Calculated properties

CsPbTlCl6 [P312, No. 149] was studied in GW (G₀W₀@HSE06), where its computed bandgap energy equals 4.8 eV.
Ti3Si [Pmmn, No. 59] was studied in HSE06, where its electronic density of states near the Fermi level (within about 0.2 eV) equals 0.482 states/eV per atom.
Within PET-OMat-S+D3(BJ) (machine-learned potential), Ba2TiPdO6 [Fm-3m, No. 225] (remark: without LO-TO splitting) is found to have a maximum zone-center phonon frequency (no LO-TO splitting) of 673 1/cm.
Within HSEsol, WPt3In2 [P4/mmm] is found to have an electronic density of states near the Fermi level (within about 0.2 eV) of 0.438 states/eV per atom.
Mg2TiO4 [P-3m1] (+3% shear strain between [1-100] and [0001]) was studied in HSE06, where its computed smallest direct gap equals 6.046 eV.
Within HSE06, BaMgSe2 [Cmcm] is found to have a computed bandgap energy of 2.8 eV.
Within rMS-RPBEl, Hf2ZrN [Cmmm] is found to have a volume of 18 Å³/atom.
Within HSE12s, Ta2Nb7 [C2/m, No. 12] is found to have an electronic density of states near the Fermi level (within about 0.2 eV) of 1.218 states/eV per atom.